DFT results

HSEsol predicts that Be2PtS3 (beryllium platinum sulfide) in No. 131 has an E_f of -1.01 eV atom⁻¹.
r²SCAN predicts that NaBeAsO4 in No. 7 has an E_f of -2.08 eV atom⁻¹.
Experiment gives CuAl (C2/m) a formation enthalpy of -9.5 kcal/mol (298 K). r²SCAN predicts that intermetallic CuAl in No. 187 has an E_f of -0.14 eV atom⁻¹.
r²SCAN gives U2Mn3Si (uranium manganese silicide) in No. 194 (no spin) an E_f of -0.03 eV atom⁻¹.
r²SCAN gives Ba4Zn2Ta2O11 (barium zinc tantalum oxide) in No. 139 an E_f of -2.90 eV atom⁻¹.
When Li3AlF6 (rhomb) is measured, the formation enthalpy is -3376.5 kJ/mol, or -3.4995 eV/atom (298 K). PBE0 gives Li3AlF6 (lithium aluminum fluoride) in No. 146 an E_f of -3.37 eV atom⁻¹.
r²SCAN predicts that SrEuSi4 (strontium europium silicide) in No. 119 has an E_f of -0.49 eV atom⁻¹.
r²SCAN+rVV10 gives antiperovskite K3OI an E_f of -1.44 eV atom⁻¹.
r²SCAN+rVV10 gives Ta5C2PS2 in P3m1 an E_f of -0.94 eV atom⁻¹.
r²SCAN+U gives Cs2Co2O5 (cesium cobalt oxide) in No. 51 an E_f of -1.23 eV atom⁻¹.
r²SCAN gives intermetallic MgNiIn2 in No. 63 an E_f of -0.18 eV atom⁻¹.
As measured, KBO2 (phase not stated) has a formation enthalpy of -995 kJ/mol (single crystal, 298.15 K, extrapolated from K2O-B2O3 mixtures of lower K2O content, solution calorimetry). HSE06 gives KBO2 in No. 155 an E_f of -2.27 eV atom⁻¹.